{"formula": "Nb5Se2S2(001)", "sg": "C2/m", "xc": "DFT (r2SCAN)", "H adsorption energy (r2SCAN) [eV]": -0.17, "Cl adsorption energy (r2SCAN) [eV]": -1.70, "r2SCAN adsorption energy of H relative to that of Cl [eV]": 1.53}